Calculated properties

A hafnium interstitial in m-HfO₂ (charge +3, spin 1/2, about C1 symmetry, nucleus: O with 4 Hf at 2.02 to 2.23 Å, 2.02 Å from the atom with the most spin) was studied in HSE06, where its oxygen-17 hyperfine interaction tensor eigenvalue closest to zero equals 2.56 MHz, its intermediate-magnitude principal value of the ¹⁷O hyperfine tensor equals 2.83 MHz, its largest-magnitude principal value of the ¹⁷O hyperfine tensor equals -9.01 MHz and its core-polarization contribution to the ¹⁷O isotropic hyperfine coupling constant equals 2.23 MHz.